First-principles data

Crystal & Symmetry & Method & Remark & Mixing enthalpy with respect to P4mm Pb$_{2}$ZrTiO$_{6}$ and P4mm Sn$_{2}$ZrTiO$_{6}$ [meV per atom] \\
\hline
orthorhombic SnPbZrTiO$_{6}$ & Pmm2 & SevenNet-l3i5 (machine-learned potential) & doubtful: the cell and its end members may not have kept one structure & -5.152 \\